Relaxed structures from a DFT study of Ta substituting for Ni at the Σ3 (111)[1-10] symmetric tilt grain boundary in CsCl-type NiAl

They can include metastable forms and reference structures, such as a clean host or a free molecule. Learned potentials proposed many of the starting structures, and made any amorphous part.

A periodic cell (Al64Ni63Ta), relaxed in r2SCAN with the first 20 atoms held:
128
Lattice="8.0999 0 0 4.05 7.0148 0 0 0 27.1272" pbc="T T T"
Al 1.012 0.585 0
Al 5.062 0.585 0
Al 3.037 4.092 0
Al 7.087 4.092 0
Ni 5.062 2.923 1.181
Ni 9.112 2.923 1.181
Ni 7.087 6.43 1.181
Ni 11.137 6.43 1.181
Al 3.037 1.754 1.759
Al 7.087 1.754 1.759
Al 5.062 5.261 1.759
Al 9.112 5.261 1.759
Al 3.037 1.754 25.368
Al 7.087 1.754 25.368
Al 5.062 5.261 25.368
Al 9.112 5.261 25.368
Ni 5.062 2.923 25.946
Ni 9.112 2.923 25.946
Ni 7.087 6.43 25.946
Ni 11.137 6.43 25.946
Ni 1.012 0.585 2.577
Ni 5.063 0.581 2.577
Ni 3.034 4.095 2.577
Ni 7.091 4.095 2.577
Al 5.064 2.924 3.516
Al 9.114 2.918 3.516
Al 7.084 6.435 3.516
Al 11.144 6.434 3.516
Ni 3.036 1.753 4.281
Ni 7.094 1.753 4.28
Ni 5.065 5.268 4.28
Ni 9.115 5.263 4.255
Al 1.015 0.587 5.117
Al 5.065 0.59 5.09
Al 3.043 4.092 5.09
Al 7.088 4.093 5.09
Ni 5.066 2.925 5.963
Ni 9.116 2.921 5.955
Ni 7.088 6.435 5.955
Ni 11.145 6.435 5.956
Al 9.115 5.263 6.721
Al 3.034 1.752 6.769
Al 7.098 1.752 6.769
Al 5.066 5.272 6.769
Ni 5.067 0.561 7.536
Ni 3.019 4.107 7.536
Ni 7.112 4.107 7.537
Ni 1.017 0.588 7.646
Al 5.066 2.925 8.354
Al 9.116 2.909 8.434
Al 7.077 6.441 8.434
Al 11.157 6.441 8.434
Ni 9.117 5.265 9.157
Ni 3.057 1.766 9.288
Ni 7.076 1.766 9.289
Ni 5.067 5.245 9.29
Al 5.068 0.478 9.983
Al 2.946 4.151 9.982
Al 7.19 4.151 9.984
Al 1.019 0.588 10.077
Ta 5.068 2.928 11.034
Ni 9.121 2.92 11.01
Ni 7.09 6.439 11.01
Ni 11.154 6.439 11.01
Al 9.122 5.267 11.795
Al 2.938 1.696 11.917
Al 7.204 1.698 11.917
Al 5.073 5.391 11.921
Ni 5.073 0.627 12.361
Ni 3.08 4.079 12.361
Ni 7.067 4.08 12.363
Ni 1.021 0.59 12.463
Al 9.123 2.982 13.615
Al 7.146 6.409 13.616
Al 11.099 6.409 13.615
Al 5.073 2.928 13.728
Ni 1.026 0.591 14.777
Ni 5.074 0.58 14.767
Ni 3.04 4.103 14.767
Ni 7.106 4.102 14.768
Al 3.041 1.755 15.384
Al 7.107 1.754 15.382
Al 5.073 5.277 15.382
Al 9.122 5.266 15.381
Ni 5.074 2.929 16.189
Ni 9.123 2.933 16.188
Ni 7.102 6.433 16.188
Ni 11.143 6.433 16.187
Al 1.021 0.589 17.121
Al 5.07 0.591 17.117
Al 3.047 4.095 17.117
Al 7.095 4.096 17.117
Ni 3.046 1.758 17.892
Ni 7.094 1.758 17.89
Ni 5.069 5.264 17.89
Ni 9.12 5.265 17.892
Al 5.069 2.927 18.708
Al 9.119 2.924 18.705
Al 7.092 6.435 18.706
Al 11.146 6.435 18.705
Ni 1.018 0.588 19.568
Ni 5.068 0.584 19.564
Ni 3.04 4.097 19.564
Ni 7.097 4.097 19.565
Al 3.044 1.757 20.369
Al 7.092 1.758 20.369
Al 5.068 5.263 20.369
Al 9.119 5.265 20.372
Ni 5.069 2.926 21.171
Ni 9.118 2.926 21.17
Ni 7.093 6.434 21.17
Ni 11.144 6.434 21.17
Al 1.017 0.587 22.029
Al 5.067 0.587 22.03
Al 3.042 4.095 22.03
Al 7.092 4.095 22.031
Ni 7.093 1.756 22.85
Ni 5.067 5.265 22.85
Ni 3.041 1.756 22.85
Ni 9.117 5.264 22.852
Al 5.066 2.925 23.612
Al 9.115 2.926 23.612
Al 7.091 6.431 23.612
Al 11.14 6.432 23.612
Ni 1.013 0.585 24.552
Ni 5.063 0.586 24.553
Ni 3.038 4.092 24.552
Ni 7.087 4.092 24.553

A periodic cell (Al64Ni63Ta), relaxed in r2SCAN with the first 20 atoms held:
128
Lattice="8.0999 0 0 4.05 7.0148 0 0 0 27.1272" pbc="T T T"
Al 1.012 0.585 0
Al 5.062 0.585 0
Al 3.037 4.092 0
Al 7.087 4.092 0
Ni 5.062 2.923 1.181
Ni 9.112 2.923 1.181
Ni 7.087 6.43 1.181
Ni 11.137 6.43 1.181
Al 3.037 1.754 1.759
Al 7.087 1.754 1.759
Al 5.062 5.261 1.759
Al 9.112 5.261 1.759
Al 3.037 1.754 25.368
Al 7.087 1.754 25.368
Al 5.062 5.261 25.368
Al 9.112 5.261 25.368
Ni 5.062 2.923 25.946
Ni 9.112 2.923 25.946
Ni 7.087 6.43 25.946
Ni 11.137 6.43 25.946
Ni 1.012 0.585 2.579
Ni 5.063 0.585 2.572
Ni 3.038 4.093 2.572
Ni 7.088 4.093 2.57
Al 5.065 2.925 3.513
Al 9.115 2.926 3.516
Al 7.091 6.431 3.516
Al 11.139 6.431 3.516
Ni 3.045 1.758 4.269
Ni 7.088 1.758 4.269
Ni 5.066 5.259 4.269
Ni 9.116 5.263 4.28
Al 1.016 0.587 5.093
Al 5.066 0.587 5.096
Al 3.041 4.095 5.096
Al 7.092 4.095 5.096
Ni 5.068 2.926 5.952
Ni 9.117 2.93 5.959
Ni 7.096 6.431 5.959
Ni 11.139 6.431 5.961
Al 3.043 1.757 6.745
Al 7.092 1.757 6.746
Al 5.067 5.264 6.746
Al 9.117 5.264 6.755
Ni 1.017 0.588 7.546
Ni 5.067 0.581 7.568
Ni 3.036 4.099 7.568
Ni 7.098 4.098 7.568
Al 5.067 2.926 8.408
Al 9.118 2.928 8.43
Al 7.095 6.433 8.43
Al 11.142 6.433 8.43
Ni 3.055 1.764 9.201
Ni 7.082 1.766 9.201
Ni 5.07 5.251 9.201
Ni 9.119 5.265 9.249
Al 1.017 0.588 9.949
Al 5.07 0.58 10.017
Al 3.037 4.102 10.017
Al 7.103 4.102 10.018
Ni 5.075 2.93 10.922
Ni 9.122 2.91 11.002
Ni 7.081 6.445 11.002
Ni 11.161 6.444 11.002
Al 3.152 1.82 11.697
Al 6.998 1.815 11.699
Al 5.07 5.153 11.7
Al 9.121 5.266 11.716
Ni 5.071 0.585 12.393
Ni 3.042 4.099 12.394
Ni 7.1 4.099 12.395
Ta 1.03 0.595 12.602
Al 5.074 2.929 13.572
Al 9.122 3.159 13.634
Al 7.297 6.321 13.634
Al 10.952 6.324 13.629
Ni 5.076 0.579 14.796
Ni 3.039 4.107 14.796
Ni 7.112 4.107 14.796
Ni 1.026 0.593 14.883
Al 3.056 1.765 15.262
Al 7.095 1.765 15.264
Al 5.075 5.263 15.264
Al 9.125 5.269 15.503
Ni 5.074 2.93 16.151
Ni 9.125 2.881 16.204
Ni 7.057 6.462 16.203
Ni 11.191 6.462 16.2
Al 5.072 0.573 17.122
Al 3.032 4.106 17.122
Al 7.111 4.106 17.122
Al 1.02 0.59 17.225
Ni 3.051 1.762 17.823
Ni 7.09 1.762 17.824
Ni 5.071 5.26 17.824
Ni 9.119 5.266 17.999
Al 5.07 2.928 18.684
Al 9.12 2.916 18.718
Al 7.085 6.441 18.718
Al 11.154 6.44 18.717
Ni 1.017 0.587 19.63
Ni 5.067 0.589 19.558
Ni 3.043 4.094 19.558
Ni 7.092 4.095 19.558
Al 3.047 1.76 20.356
Al 7.089 1.76 20.356
Al 5.068 5.26 20.356
Al 9.118 5.265 20.404
Ni 5.069 2.927 21.142
Ni 9.118 2.918 21.181
Ni 7.086 6.438 21.181
Ni 11.15 6.438 21.18
Al 5.067 0.593 22.028
Al 3.046 4.092 22.028
Al 7.088 4.092 22.027
Al 1.017 0.588 22.052
Ni 9.117 5.264 22.85
Ni 3.042 1.756 22.855
Ni 7.091 1.757 22.853
Ni 5.067 5.263 22.853
Al 5.065 2.925 23.605
Al 9.115 2.927 23.615
Al 7.092 6.431 23.615
Al 11.139 6.431 23.615
Ni 1.013 0.585 24.559
Ni 5.063 0.587 24.553
Ni 3.04 4.091 24.553
Ni 7.086 4.092 24.552

A slab (Al64Ni63Ta), relaxed in r2SCAN with the first 20 atoms held:
128
Lattice="8.0999 0 0 4.05 7.0148 0 0 0 38.69" pbc="T T F"
Al 3.035 1.76 18.097
Al 7.085 1.76 18.097
Al 5.06 5.267 18.097
Al 9.11 5.267 18.097
Ni 5.06 2.929 18.69
Ni 9.11 2.929 18.69
Ni 7.085 6.436 18.69
Ni 11.135 6.436 18.69
Al 1.01 0.59 19.867
Al 5.06 0.59 19.867
Al 3.035 4.098 19.867
Al 7.085 4.098 19.867
Ni 5.06 2.929 21.057
Ni 9.11 2.929 21.057
Ni 7.085 6.436 21.057
Ni 11.135 6.436 21.057
Al 3.035 1.76 21.625
Al 7.085 1.76 21.625
Al 5.06 5.267 21.625
Al 9.11 5.267 21.625
Al 5.059 2.924 6.524
Al 9.109 2.924 6.524
Al 7.084 6.432 6.524
Al 11.134 6.432 6.524
Ni 1.009 0.583 7.367
Ni 5.059 0.583 7.368
Ni 3.034 4.09 7.368
Ni 7.084 4.09 7.368
Al 3.034 1.753 8.041
Al 7.084 1.753 8.041
Al 5.059 5.26 8.041
Al 9.109 5.26 8.041
Ni 5.059 2.921 8.957
Ni 9.109 2.921 8.957
Ni 7.084 6.429 8.957
Ni 11.134 6.429 8.957
Al 1.009 0.585 9.782
Al 5.059 0.585 9.782
Al 3.034 4.092 9.782
Al 7.084 4.092 9.782
Ni 3.034 1.755 10.592
Ni 7.084 1.755 10.592
Ni 5.059 5.262 10.592
Ni 9.109 5.262 10.592
Al 5.059 2.924 11.423
Al 9.109 2.924 11.423
Al 7.084 6.431 11.423
Al 11.134 6.431 11.423
Ni 1.01 0.588 12.27
Ni 5.059 0.588 12.271
Ni 3.034 4.096 12.27
Ni 7.085 4.096 12.271
Al 3.034 1.756 13.084
Al 7.084 1.756 13.084
Al 5.059 5.264 13.084
Al 9.109 5.264 13.084
Ni 5.059 2.925 13.886
Ni 9.109 2.925 13.887
Ni 7.084 6.432 13.886
Ni 11.134 6.432 13.887
Al 1.01 0.588 14.751
Al 5.06 0.588 14.751
Al 3.035 4.095 14.751
Al 7.084 4.095 14.751
Ni 3.034 1.757 15.569
Ni 7.085 1.757 15.569
Ni 5.06 5.264 15.568
Ni 9.11 5.264 15.57
Al 5.06 2.927 16.342
Al 9.11 2.926 16.342
Al 7.084 6.434 16.342
Al 11.135 6.434 16.342
Ni 1.01 0.59 17.284
Ni 5.06 0.59 17.283
Ni 3.035 4.098 17.283
Ni 7.085 4.098 17.283
Ni 1.01 0.59 22.46
Ni 5.06 0.588 22.458
Ni 3.033 4.099 22.459
Ni 7.087 4.099 22.459
Al 5.06 2.927 23.406
Al 9.11 2.92 23.396
Al 7.079 6.439 23.396
Al 11.142 6.439 23.396
Ni 9.11 5.265 24.116
Ni 3.027 1.754 24.168
Ni 7.093 1.754 24.169
Ni 5.06 5.274 24.168
Al 1.01 0.589 25.018
Al 5.06 0.595 24.975
Al 3.041 4.094 24.976
Al 7.08 4.094 24.976
Ni 9.11 2.918 25.838
Ni 7.076 6.44 25.838
Ni 11.144 6.44 25.838
Ni 5.06 2.928 25.878
Al 9.11 5.266 26.588
Al 3.03 1.756 26.683
Al 7.09 1.756 26.683
Al 5.06 5.272 26.683
Ni 5.06 0.561 27.418
Ni 3.01 4.111 27.417
Ni 7.11 4.111 27.417
Ni 1.01 0.589 27.565
Al 5.06 2.928 28.326
Al 9.11 2.902 28.331
Al 7.063 6.447 28.331
Al 11.157 6.447 28.331
Ni 9.11 5.265 29.007
Ni 3.031 1.754 29.255
Ni 7.09 1.754 29.255
Ni 5.06 5.271 29.257
Al 5.06 0.502 29.832
Al 2.96 4.139 29.832
Al 7.16 4.139 29.832
Al 1.01 0.59 30.051
Ni 9.11 2.937 30.889
Ni 7.092 6.43 30.89
Ni 11.128 6.43 30.89
Ta 5.06 2.928 31.128
Al 9.11 5.266 31.584
Al 2.887 1.673 31.92
Al 7.233 1.673 31.92
Al 5.06 5.437 31.922
Ni 5.06 0.638 32.114
Ni 3.077 4.072 32.114
Ni 7.043 4.072 32.114
Ni 1.01 0.589 32.435

A slab (Al64Ni63Ta), relaxed in r2SCAN with the first 20 atoms held:
128
Lattice="8.0999 0 0 4.05 7.0148 0 0 0 38.69" pbc="T T F"
Al 3.035 1.76 18.097
Al 7.085 1.76 18.097
Al 5.06 5.267 18.097
Al 9.11 5.267 18.097
Ni 5.06 2.929 18.69
Ni 9.11 2.929 18.69
Ni 7.085 6.436 18.69
Ni 11.135 6.436 18.69
Al 1.01 0.59 19.867
Al 5.06 0.59 19.867
Al 3.035 4.098 19.867
Al 7.085 4.098 19.867
Ni 5.06 2.929 21.057
Ni 9.11 2.929 21.057
Ni 7.085 6.436 21.057
Ni 11.135 6.436 21.057
Al 3.035 1.76 21.625
Al 7.085 1.76 21.625
Al 5.06 5.267 21.625
Al 9.11 5.267 21.625
Al 9.108 3.262 6.389
Al 7.366 6.259 6.398
Al 10.852 6.259 6.399
Al 5.058 2.918 6.543
Ta 1.009 0.592 6.768
Ni 5.059 0.612 7.385
Ni 3.06 4.068 7.387
Ni 7.056 4.069 7.387
Al 3.039 1.751 8.105
Al 7.078 1.751 8.105
Al 5.058 5.255 8.09
Al 9.108 5.26 8.175
Ni 9.108 2.908 8.903
Ni 7.07 6.432 8.908
Ni 11.147 6.432 8.909
Ni 5.059 2.921 8.956
Al 1.009 0.585 9.703
Al 5.059 0.581 9.798
Al 3.032 4.092 9.799
Al 7.085 4.092 9.799
Ni 3.037 1.755 10.613
Ni 7.081 1.755 10.613
Ni 5.059 5.26 10.607
Ni 9.109 5.26 10.608
Al 5.059 2.925 11.435
Al 9.109 2.917 11.406
Al 7.078 6.434 11.408
Al 11.14 6.434 11.408
Ni 1.009 0.588 12.243
Ni 5.059 0.588 12.272
Ni 3.034 4.094 12.274
Ni 7.084 4.094 12.274
Al 3.031 1.754 13.087
Al 7.087 1.754 13.087
Al 5.059 5.267 13.087
Al 9.109 5.264 13.088
Ni 5.059 2.925 13.894
Ni 9.109 2.924 13.883
Ni 7.085 6.431 13.884
Ni 11.133 6.431 13.884
Al 1.009 0.587 14.739
Al 5.059 0.587 14.75
Al 7.085 4.095 14.75
Al 3.034 4.095 14.75
Ni 3.034 1.756 15.571
Ni 7.084 1.756 15.571
Ni 5.059 5.264 15.571
Ni 9.109 5.264 15.571
Al 5.06 2.926 16.343
Al 9.11 2.926 16.34
Al 7.084 6.434 16.341
Al 11.135 6.434 16.341
Ni 1.01 0.591 17.278
Ni 5.06 0.59 17.281
Ni 3.035 4.098 17.28
Ni 7.085 4.098 17.28
Ni 1.01 0.59 22.461
Ni 5.06 0.59 22.461
Ni 3.035 4.097 22.461
Ni 7.085 4.097 22.461
Al 5.06 2.926 23.397
Al 9.11 2.926 23.397
Al 7.085 6.434 23.397
Al 11.135 6.434 23.397
Ni 3.035 1.756 24.157
Ni 7.085 1.756 24.157
Ni 5.06 5.263 24.157
Ni 9.11 5.264 24.157
Al 1.01 0.587 24.991
Al 5.06 0.587 24.991
Al 3.035 4.094 24.991
Al 7.085 4.094 24.991
Ni 5.06 2.925 25.845
Ni 9.11 2.925 25.845
Ni 7.085 6.433 25.845
Ni 11.135 6.433 25.845
Al 3.035 1.755 26.653
Al 7.085 1.755 26.653
Al 5.06 5.262 26.653
Al 9.11 5.262 26.653
Ni 1.01 0.585 27.467
Ni 5.06 0.585 27.467
Ni 3.035 4.093 27.467
Ni 7.085 4.093 27.467
Al 5.06 2.924 28.331
Al 9.11 2.924 28.331
Al 7.085 6.432 28.331
Al 11.135 6.432 28.331
Ni 3.035 1.754 29.136
Ni 7.085 1.754 29.136
Ni 5.06 5.262 29.136
Ni 9.11 5.262 29.136
Al 1.01 0.586 29.916
Al 5.06 0.586 29.916
Al 3.035 4.093 29.916
Al 7.085 4.093 29.916
Ni 5.06 2.923 30.857
Ni 9.11 2.923 30.857
Ni 7.085 6.43 30.857
Ni 11.135 6.43 30.857
Al 3.035 1.754 31.672
Al 7.085 1.754 31.672
Al 5.06 5.261 31.672
Al 9.11 5.261 31.672
Ni 1.01 0.585 32.183
Ni 5.06 0.585 32.183
Ni 3.035 4.092 32.183
Ni 7.085 4.092 32.183
